formula	system	functional	remark	surface stress along the cell's 5.26 Å edge (positive if tensile) [N/m]	surface stress perpendicular to the cell's 5.26 Å edge (positive if tensile) [N/m]	magnitude of the shear surface stress along the cell's 5.26 Å edge [N/m]
isolated slab with 6 metal-atom layers built from bulk antipolar Pbca ZrO2 in the (001) orientation	Miller indices referred to a 10.1 × 5.3 × 5.1 Å cell, 2 HF adsorbed per 53 Å² surface cell on each side	r2SCAN+rVV10	not checked against measurements	0.33	0.58	0.00